Simulation summary

* antifluorite potassium hexachloroplatinate: HSE06@PBE calculated largest spacing between adjacent energy levels near the Fermi level 3.195 eV, calculated E$_{gap}$ (HOMO-LUMO) 3.195 eV
* TaMoO4 (space group P21/c), (001) surface, 9.9 Å film: r2SCAN meta-GGA (remark: doubtful: it includes the strain energy of another functional's geometry) E$_{surf}$ 1.2 J/m^2
* Cd3ZnTe3Se (space group R3m): PET-OMAD-S (machine-learned potential) enthalpy of formation -0.4 eV per atom
* In$_2$GaAl$_3$N$_6$(10$\bar{1}$0) surface (space group P31m, No. 157), 9.9-Å-thick slab: GGA-PBE E$_{vac}$ − E$_{CBM}$ 3.9 eV
* NaAlSi (space group P4/nmm), neutral Al vacancy, 24-atom cell: r2SCAN meta-GGA average outward movement of the atoms coordinating the defect site 0.011 Å, largest displacement of a host atom 0.079 Å
* TiTaC (space group Imma, No. 74), neutral missing C atom (next to 2 Ta and 4 Ti), 24-atom supercell, elemental reference states: PET-OMAD-S (machine-learned potential) defect formation enthalpy ΔH$_f$ 2.8 eV
* ordered ZrS$_{1.5}$Se$_{0.5}$ (space group P3m1, No. 156), neutral missing S atom (site 2 of 3), 24-atom supercell: PBE+D3(BJ) (remark: doubtful) density of electronic states g(E) within roughly 0.4 eV on either side of the Fermi level 0.371 states/eV per atom
* KLaTi2O6 (space group I-42m), (100) surface, 5.5 Å film: GGA-PBE average nearest-neighbor distance 1.988 Å, separation of the film's two opposite outermost atomic planes 4.628 Å, shortest nearest-neighbor distance 1.781 Å